{"compound": "V3MnRe2Co3Pt3", "space_group": "P-1", "method": "MACE-MPA-0 (machine-learned potential)", "polycrystalline transverse sound velocity [km/s]": 3.001, "θ_D^el [K]": 419.5}
{"compound": "(10-10) Ba3MnSb2O6 surface", "space_group": "P-3m1, No. 164", "system": "10.0 Å thick film", "method": "r2SCAN", "magnetization M [μB per atom]": 0.42}